Computed values

Calculations on a bilayer of GaSe-type GaInS2 (S-Ga-In-S from the bottom) on SnSe2 sliding from AbC AccA to AbC BaaB stacking (stacking listed bottom to top, anions in uppercase, layers strained to a common in-plane lattice constant) with DFT-LDA (remark: not checked against measurements) yield an interlayer shear strength (τ_max) starting from AbC AccA stacking of 288 MPa.

With rev-vdW-DF2, we obtain for an antiparallel bilayer of PtS2 on GaS sliding from AbbA BaC to AbbA CbA stacking (sites lettered from the bottom, anions in capitals, strained to a common lattice) (remark: not checked against measurements) a peak interlayer shear stress (out of AbbA CbA stacking) of 475 MPa.

With DFT-LDA, we obtain for a bilayer of GaSe-type In2SSe (S-In-In-Se from the bottom) on InSe sliding from AbbA BaaB to AbbA CbbC stacking (stacking listed bottom to top, anions in uppercase, layers strained to a common in-plane lattice constant) (remark: not checked against measurements) a peak interlayer shear stress (out of AbbA CbbC stacking) of 450 MPa.

Calculations on a bilayer of GaSe-type Ga2SSe (S-Ga-Ga-Se from the bottom) on SnS2 sliding from AbC AccA to AbC BaaB stacking (stacking listed bottom to top, anions in uppercase, layers strained to a common in-plane lattice constant) with r2SCAN+rVV10 (remark: not checked against measurements; the shear stress is rough) yield an interlayer shear strength (τ_max) starting from AbC AccA stacking of 296 MPa.